Relaxed structures from a DFT study of the reaction Y-O-H* + SiH3(NiPr2) → Y-O-SiH3* + HNiPr2 (next cycle's ligand exchange; following O-H* + YCp3 → O-Y(C5H5)2* + CpH and then O-Y(C5H5)2* + H2O → O-Y(C5H5)(OH)* + CpH and then O-Y(C5H5)(OH)* + H2O → O-Y(OH)2* + CpH; the grafted Y is bonded to three O and one OH of the surface) on α-cristobalite SiO2(101) with 4.9 single silanols per nm²

They can include metastable forms, forms that only their symmetry keeps from distorting, and reference structures, such as a clean host or a free molecule. Many lattices were held, and may come from another functional. Learned potentials proposed many of the starting structures, and made any amorphous part.

A slab (19 H, 66 O, 33 Si and 1 Y atoms), relaxed in r2SCAN+rVV10 with the first 40 atoms held:
119
Lattice="12.8567 0 0 -2.0524 12.6918 0 0 0 27.5" pbc="T T F"
H 7.08 2.814 6
H 3.353 5.987 6
H -0.375 9.16 6
H 8.755 12.333 6
H 1.73 0.184 6.474
H 10.859 3.357 6.474
H 7.132 6.53 6.474
H 3.405 9.703 6.474
O 5.86 1.102 7.332
O 2.133 4.275 7.332
O 11.262 7.448 7.332
O 7.535 10.621 7.332
Si 6.589 2.542 7.355
Si 2.862 5.715 7.355
Si -0.866 8.888 7.355
Si 8.264 12.061 7.355
Si 2.254 0.294 7.843
O 9.266 0.518 7.774
Si 11.383 3.467 7.843
O 5.539 3.691 7.774
Si 7.656 6.64 7.843
O 1.812 6.864 7.774
Si 3.929 9.813 7.843
O 10.942 10.037 7.774
O 0 2.816 7.898
O 9.129 5.989 7.898
O 5.402 9.162 7.898
O 1.675 12.335 7.898
Si 5.232 0.017 8.345
O 2.383 1.84 8.29
Si 1.505 3.19 8.345
O 11.512 5.013 8.29
Si 10.634 6.363 8.345
O 7.785 8.186 8.29
Si 6.907 9.536 8.345
O 4.058 11.358 8.29
O 7.806 2.577 8.414
O 4.078 5.75 8.414
O 0.351 8.923 8.414
O 9.48 12.096 8.414
Si 9.108 1.723 8.846
Si 5.381 4.894 8.846
O 10.409 2.677 8.866
O 6.679 5.854 8.862
Si 1.65 8.063 8.854
O 2.952 9.021 8.865
Si 10.777 11.236 8.853
O -0.775 12.19 8.866
O 5.285 0.626 9.841
O 1.531 3.793 9.847
O 10.666 7.021 9.814
O 6.871 10.192 9.83
O 8.93 1.149 10.348
O 5.214 4.294 10.33
O 1.455 7.455 10.336
O 10.539 10.656 10.341
Si 4.497 0.432 11.229
O 9.167 5.376 11.198
Si 9.977 6.779 11.245
O 1.655 11.721 11.236
O 0.047 2.158 11.276
Si 0.874 3.557 11.302
O 5.407 8.58 11.289
Si 6.231 9.966 11.294
O 3.57 1.712 11.506
O -0.129 4.788 11.619
O 8.963 7.991 11.571
O 5.238 11.193 11.7
Si 9.408 1.414 11.87
Si 5.669 4.559 11.86
Si 1.925 7.707 11.869
Si 11.049 10.838 11.869
O 7.137 3.936 12.149
O 3.387 7.073 12.131
O -0.351 10.189 12.052
O 10.841 0.749 12.179
O 9.543 2.98 12.219
O 5.806 6.136 12.168
O 2.048 9.279 12.178
O -1.686 12.405 12.252
Si 12.405 1.096 12.4
Si 8.681 4.342 12.353
O 11.129 6.767 12.378
Si 4.926 7.474 12.386
O 7.416 9.973 12.395
Si 1.179 10.634 12.38
O 5.613 0.417 12.454
O 1.994 3.534 12.471
Si -0.39 5.928 12.741
Si 8.727 9.087 12.741
O 8.283 0.711 12.814
Si 3.385 2.736 12.784
O 4.595 3.824 12.802
O 0.862 6.945 12.83
O 9.999 10.08 12.846
Si 4.996 12.379 12.754
O 8.931 5.032 13.81
O 1.39 11.249 13.826
O -0.224 1.729 13.885
O 5.132 8.059 13.883
O 3.364 1.906 14.136
H 9.845 4.999 14.132
O 8.379 8.337 14.144
H 0.676 1.67 14.232
O -0.76 5.233 14.17
H 6.043 8.132 14.198
H 8.692 7.43 14.251
O 4.614 11.906 14.282
H -0.303 4.416 14.398
Y 4.424 0.178 14.816
H 5.262 11.789 14.993
H 0.208 11.432 15.66
O 0.479 12.231 16.138
O 5.358 0.236 16.708
H 5.71 12.059 16.765
H 0.633 11.994 17.058
Si 4.617 12.683 17.602
H 7.244 1.247 18.149
H 4.383 11.738 18.727

A slab (19 H, 66 O, 33 Si and 1 Y atoms), relaxed in r2SCAN+rVV10 with the first 40 atoms held:
119
Lattice="12.8567 0 0 -2.0524 12.6918 0 0 0 27.5" pbc="T T F"
H 7.08 2.814 6
H 3.353 5.987 6
H -0.375 9.16 6
H 8.755 12.333 6
H 1.73 0.184 6.474
H 10.859 3.357 6.474
H 7.132 6.53 6.474
H 3.405 9.703 6.474
O 5.86 1.102 7.332
O 2.133 4.275 7.332
O 11.262 7.448 7.332
O 7.535 10.621 7.332
Si 6.589 2.542 7.355
Si 2.862 5.715 7.355
Si -0.866 8.888 7.355
Si 8.264 12.061 7.355
Si 2.254 0.294 7.843
O 9.266 0.518 7.774
Si 11.383 3.467 7.843
O 5.539 3.691 7.774
Si 7.656 6.64 7.843
O 1.812 6.864 7.774
Si 3.929 9.813 7.843
O 10.942 10.037 7.774
O 0 2.816 7.898
O 9.129 5.989 7.898
O 5.402 9.162 7.898
O 1.675 12.335 7.898
Si 5.232 0.017 8.345
O 2.383 1.84 8.29
Si 1.505 3.19 8.345
O 11.512 5.013 8.29
Si 10.634 6.363 8.345
O 7.785 8.186 8.29
Si 6.907 9.536 8.345
O 4.058 11.358 8.29
O 7.806 2.577 8.414
O 4.078 5.75 8.414
O 0.351 8.923 8.414
O 9.48 12.096 8.414
Si 9.108 1.722 8.846
Si 5.381 4.894 8.846
O 10.409 2.677 8.866
O 6.679 5.855 8.862
Si 1.65 8.062 8.854
O 2.952 9.021 8.865
Si 10.776 11.236 8.852
O -0.775 12.189 8.867
O 5.287 0.63 9.839
O 1.529 3.787 9.85
O 10.668 7.02 9.815
O 6.871 10.197 9.83
O 8.928 1.145 10.346
O 5.216 4.295 10.33
O 1.461 7.45 10.334
O 10.531 10.656 10.338
Si 4.503 0.435 11.228
O 9.186 5.361 11.199
Si 9.986 6.769 11.247
O 1.664 11.721 11.226
O 0.054 2.154 11.296
Si 0.881 3.553 11.311
O 5.422 8.571 11.281
Si 6.238 9.961 11.295
O 3.572 1.71 11.512
O -0.122 4.786 11.626
O 8.964 7.975 11.577
O 5.238 11.176 11.72
Si 9.414 1.4 11.868
Si 5.679 4.554 11.859
Si 1.936 7.704 11.865
Si 11.055 10.829 11.861
O -0.343 10.178 12.022
O 7.147 3.929 12.139
O 3.398 7.072 12.129
O 10.848 0.732 12.166
O 9.55 2.964 12.225
O 5.819 6.131 12.17
O 2.061 9.278 12.167
O -1.676 12.393 12.257
Si 12.41 1.082 12.409
Si 8.692 4.329 12.352
O 11.138 6.765 12.38
Si 4.938 7.469 12.381
O 7.427 9.97 12.391
Si 1.183 10.628 12.361
O 5.62 0.421 12.45
O 2.007 3.539 12.474
Si -0.379 5.93 12.745
Si 8.735 9.079 12.74
O 8.292 0.692 12.813
Si 3.394 2.737 12.789
O 4.608 3.822 12.803
O 0.874 6.946 12.829
O 10.013 10.064 12.844
Si 4.992 12.377 12.756
O 8.937 5.02 13.81
O 1.376 11.239 13.81
O -0.235 1.697 13.901
O 5.153 8.064 13.875
O 3.379 1.914 14.145
H 9.85 4.985 14.135
O 8.379 8.339 14.147
O -0.748 5.243 14.178
H 6.067 8.103 14.189
H 0.643 1.584 14.288
H 8.706 7.438 14.267
O 4.594 11.929 14.294
H -0.263 4.449 14.429
Y 4.371 0.155 14.843
H 5.235 11.6 14.931
H 0.038 11.514 15.503
O 0.261 12.326 15.984
O 5.108 0.09 16.808
H 0.338 12.103 16.925
Si 2.786 12.499 18.368
H 1.351 12.083 18.574
H 3.614 11.386 18.902
H 5.05 1.003 19.224

A slab (19 H, 66 O, 33 Si and 1 Y atoms), relaxed in r2SCAN+rVV10 with the first 40 atoms held:
119
Lattice="12.8567 0 0 -2.0524 12.6918 0 0 0 27.5" pbc="T T F"
H 7.08 2.814 6
H 3.353 5.987 6
H -0.375 9.16 6
H 8.755 12.333 6
H 1.73 0.184 6.474
H 10.859 3.357 6.474
H 7.132 6.53 6.474
H 3.405 9.703 6.474
O 5.86 1.102 7.332
O 2.133 4.275 7.332
O 11.262 7.448 7.332
O 7.535 10.621 7.332
Si 6.589 2.542 7.355
Si 2.862 5.715 7.355
Si -0.866 8.888 7.355
Si 8.264 12.061 7.355
Si 2.254 0.294 7.843
O 9.266 0.518 7.774
Si 11.383 3.467 7.843
O 5.539 3.691 7.774
Si 7.656 6.64 7.843
O 1.812 6.864 7.774
Si 3.929 9.813 7.843
O 10.942 10.037 7.774
O 0 2.816 7.898
O 9.129 5.989 7.898
O 5.402 9.162 7.898
O 1.675 12.335 7.898
Si 5.232 0.017 8.345
O 2.383 1.84 8.29
Si 1.505 3.19 8.345
O 11.512 5.013 8.29
Si 10.634 6.363 8.345
O 7.785 8.186 8.29
Si 6.907 9.536 8.345
O 4.058 11.358 8.29
O 7.806 2.577 8.414
O 4.078 5.75 8.414
O 0.351 8.923 8.414
O 9.48 12.096 8.414
Si 9.107 1.721 8.846
Si 5.383 4.896 8.842
O 10.409 2.674 8.867
O 6.679 5.857 8.861
Si 1.65 8.062 8.854
O 2.952 9.022 8.864
Si 10.775 11.235 8.852
O -0.776 12.19 8.867
O 5.288 0.634 9.839
O 10.673 7.022 9.815
O 6.877 10.206 9.825
O 1.522 3.763 9.861
O 8.909 1.144 10.343
O 5.23 4.295 10.325
O 1.47 7.446 10.334
O 10.526 10.651 10.335
Si 4.51 0.435 11.232
O 9.233 5.336 11.203
O 1.659 11.729 11.218
Si 0.893 3.555 11.336
Si 10.005 6.76 11.252
O 5.426 8.573 11.258
Si 6.246 9.96 11.288
O 0.047 2.17 11.372
O 3.591 1.716 11.534
O -0.097 4.8 11.639
O 8.961 7.946 11.587
O 5.241 11.166 11.725
Si 5.713 4.571 11.845
Si 9.415 1.375 11.861
Si 1.955 7.709 11.861
Si 11.06 10.808 11.857
O -0.335 10.158 11.989
O 10.847 0.686 12.114
O 7.175 3.934 12.126
O 5.854 6.148 12.15
O 3.418 7.074 12.126
O 2.081 9.285 12.146
O 9.568 2.935 12.235
Si 1.182 10.622 12.345
O -1.675 12.369 12.265
Si 12.398 1.048 12.426
Si 8.724 4.31 12.354
O 11.159 6.776 12.382
Si 4.958 7.476 12.367
O 7.435 9.959 12.384
O 5.625 0.412 12.456
O 2.037 3.556 12.482
Si 8.736 9.063 12.738
O 8.298 0.675 12.819
Si 3.433 2.77 12.789
O 4.636 3.86 12.794
Si -0.357 5.946 12.753
O 0.897 6.96 12.836
O 10.021 10.037 12.837
Si 4.994 12.364 12.762
O 8.963 4.997 13.814
O 1.368 11.23 13.793
O -0.253 1.632 13.932
O 5.185 8.077 13.857
H 9.875 4.969 14.141
O 3.475 1.979 14.166
O -0.725 5.26 14.188
H 6.102 8.097 14.169
O 8.363 8.339 14.15
H 8.723 7.457 14.303
O 4.591 11.914 14.301
H -0.21 4.493 14.457
H 0.207 1.06 14.559
Y 4.337 0.097 14.828
H 5.196 11.454 14.89
H 2.265 1.49 15.407
O 2.074 0.608 15.798
H 2.096 0.7 16.762
O 2.819 12.619 16.837
Si 4.46 0.003 18.393
H 3.029 0.451 18.527
H 5.28 0.987 19.148
H 2.502 11.379 19.076

A slab (19 H, 66 O, 33 Si and 1 Y atoms), relaxed in r2SCAN+rVV10 with the first 40 atoms held:
119
Lattice="12.8567 0 0 -2.0524 12.6918 0 0 0 27.5" pbc="T T F"
H 7.08 2.814 6
H 3.353 5.987 6
H -0.375 9.16 6
H 8.755 12.333 6
H 1.73 0.184 6.474
H 10.859 3.357 6.474
H 7.132 6.53 6.474
H 3.405 9.703 6.474
O 5.86 1.102 7.332
O 2.133 4.275 7.332
O 11.262 7.448 7.332
O 7.535 10.621 7.332
Si 6.589 2.542 7.355
Si 2.862 5.715 7.355
Si -0.866 8.888 7.355
Si 8.264 12.061 7.355
Si 2.254 0.294 7.843
O 9.266 0.518 7.774
Si 11.383 3.467 7.843
O 5.539 3.691 7.774
Si 7.656 6.64 7.843
O 1.812 6.864 7.774
Si 3.929 9.813 7.843
O 10.942 10.037 7.774
O 0 2.816 7.898
O 9.129 5.989 7.898
O 5.402 9.162 7.898
O 1.675 12.335 7.898
Si 5.232 0.017 8.345
O 2.383 1.84 8.29
Si 1.505 3.19 8.345
O 11.512 5.013 8.29
Si 10.634 6.363 8.345
O 7.785 8.186 8.29
Si 6.907 9.536 8.345
O 4.058 11.358 8.29
O 7.806 2.577 8.414
O 4.078 5.75 8.414
O 0.351 8.923 8.414
O 9.48 12.096 8.414
Si 9.105 1.722 8.842
Si 5.383 4.895 8.844
O 10.41 2.672 8.868
O 6.679 5.856 8.862
Si 1.65 8.063 8.855
O 2.953 9.021 8.865
Si 10.777 11.236 8.854
O -0.775 12.191 8.868
O 5.285 0.631 9.84
O 10.67 7.021 9.816
O 6.882 10.199 9.827
O 1.533 3.769 9.858
O 8.89 1.143 10.335
O 5.23 4.291 10.326
O 1.463 7.453 10.338
O 10.537 10.664 10.344
Si 4.511 0.428 11.234
O 9.222 5.343 11.207
O 1.663 11.721 11.225
O 0.05 2.174 11.348
Si 0.902 3.558 11.33
Si 10.002 6.763 11.254
O 5.426 8.571 11.267
Si 6.245 9.958 11.289
O 3.589 1.706 11.538
O -0.093 4.799 11.631
O 8.967 7.954 11.593
O 5.245 11.172 11.708
Si 9.407 1.377 11.847
Si 5.706 4.563 11.849
Si 1.948 7.71 11.867
Si 11.058 10.824 11.871
O -0.339 10.179 12.025
O 10.839 0.679 12.076
O 7.17 3.932 12.135
O 3.41 7.072 12.121
O 9.567 2.935 12.219
O 5.843 6.141 12.153
O 2.07 9.283 12.167
O -1.689 12.385 12.29
Si 12.381 1.065 12.399
Si 8.721 4.308 12.354
O 11.158 6.77 12.383
Si 4.95 7.471 12.371
O 7.431 9.96 12.389
Si 1.186 10.629 12.368
O 5.63 0.404 12.455
O 2.035 3.546 12.485
Si 8.735 9.07 12.746
O 8.303 0.678 12.818
Si 3.428 2.753 12.798
O 4.632 3.845 12.797
Si -0.359 5.939 12.751
O 0.892 6.955 12.84
O 10.014 10.052 12.845
Si 5.004 12.36 12.759
O 8.97 4.981 13.819
O 1.392 11.248 13.81
O 12.557 1.713 13.887
O 5.161 8.061 13.866
H 9.889 4.967 14.129
O 3.469 1.959 14.172
O -0.726 5.236 14.179
H 6.073 8.119 14.182
O 8.368 8.348 14.159
H 8.729 7.467 14.315
O 4.613 11.898 14.289
H -0.247 4.431 14.405
H -0.144 1.095 14.607
Y 4.407 0.107 14.828
H 5.243 11.645 14.978
H 2.38 1.48 15.634
O 2.383 0.619 16.102
O 3.166 12.661 16.77
H 5.526 11.667 16.853
H 2.612 0.791 17.022
Si 4.394 12.197 17.698
H 7.022 0.624 18.489
H 4.037 11.099 18.633

A slab (19 H, 66 O, 33 Si and 1 Y atoms), relaxed in r2SCAN+rVV10 with the first 40 atoms held:
119
Lattice="12.8567 0 0 -2.0524 12.6918 0 0 0 27.5" pbc="T T F"
H 7.08 2.814 6
H 3.353 5.987 6
H -0.375 9.16 6
H 8.755 12.333 6
H 1.73 0.184 6.474
H 10.859 3.357 6.474
H 7.132 6.53 6.474
H 3.405 9.703 6.474
O 5.86 1.102 7.332
O 2.133 4.275 7.332
O 11.262 7.448 7.332
O 7.535 10.621 7.332
Si 6.589 2.542 7.355
Si 2.862 5.715 7.355
Si -0.866 8.888 7.355
Si 8.264 12.061 7.355
Si 2.254 0.294 7.843
O 9.266 0.518 7.774
Si 11.383 3.467 7.843
O 5.539 3.691 7.774
Si 7.656 6.64 7.843
O 1.812 6.864 7.774
Si 3.929 9.813 7.843
O 10.942 10.037 7.774
O 0 2.816 7.898
O 9.129 5.989 7.898
O 5.402 9.162 7.898
O 1.675 12.335 7.898
Si 5.232 0.017 8.345
O 2.383 1.84 8.29
Si 1.505 3.19 8.345
O 11.512 5.013 8.29
Si 10.634 6.363 8.345
O 7.785 8.186 8.29
Si 6.907 9.536 8.345
O 4.058 11.358 8.29
O 7.806 2.577 8.414
O 4.078 5.75 8.414
O 0.351 8.923 8.414
O 9.48 12.096 8.414
Si 9.108 1.723 8.845
Si 5.381 4.895 8.847
O 10.409 2.677 8.867
O 6.679 5.855 8.863
Si 1.65 8.062 8.854
O 2.952 9.021 8.865
Si 10.777 11.236 8.852
O -0.775 12.19 8.867
O 5.286 0.628 9.839
O 1.53 3.786 9.85
O 10.666 7.019 9.816
O 6.875 10.195 9.83
O 8.927 1.146 10.345
O 5.215 4.296 10.331
O 1.458 7.45 10.334
O 10.534 10.656 10.339
Si 4.5 0.433 11.229
O 9.182 5.362 11.203
Si 9.984 6.769 11.249
O 1.661 11.72 11.23
O 0.052 2.153 11.292
Si 0.88 3.551 11.31
O 5.421 8.568 11.279
Si 6.237 9.959 11.293
O 3.572 1.711 11.51
O -0.124 4.782 11.626
O 8.963 7.975 11.579
O 5.236 11.175 11.711
Si 9.411 1.4 11.867
Si 5.675 4.554 11.861
Si 1.933 7.703 11.865
Si 11.054 10.83 11.863
O -0.345 10.179 12.029
O 7.143 3.928 12.143
O 3.397 7.071 12.128
O 10.845 0.732 12.163
O 9.546 2.963 12.227
O 5.816 6.131 12.176
O 2.058 9.276 12.17
O -1.679 12.394 12.258
Si 12.406 1.083 12.405
Si 8.688 4.328 12.355
O 11.137 6.764 12.382
Si 4.936 7.47 12.381
O 7.423 9.968 12.394
Si 1.182 10.627 12.368
O 5.618 0.419 12.451
O 2.002 3.534 12.476
Si -0.38 5.927 12.744
Si 8.732 9.08 12.741
Si 4.991 12.373 12.75
O 8.291 0.689 12.811
Si 3.392 2.734 12.79
O 4.603 3.822 12.805
O 0.874 6.942 12.83
O 10.009 10.068 12.844
O 8.931 5.018 13.814
O 1.377 11.239 13.816
O -0.243 1.703 13.897
O 5.147 8.068 13.874
O 3.379 1.908 14.143
H 9.844 4.983 14.14
O 8.382 8.338 14.149
O -0.745 5.237 14.178
H 6.06 8.108 14.191
H 0.632 1.585 14.288
H 8.7 7.433 14.259
O 4.597 11.915 14.286
H -0.272 4.431 14.412
Y 4.377 0.154 14.842
H 5.242 11.59 14.919
H 0.036 11.505 15.621
O 0.304 12.334 16.042
O 5.149 0.133 16.798
H 0.408 12.168 16.992
Si 2.822 12.629 18.37
H 1.383 12.229 18.592
H 3.642 11.546 18.971
H 5.079 1.178 19.16
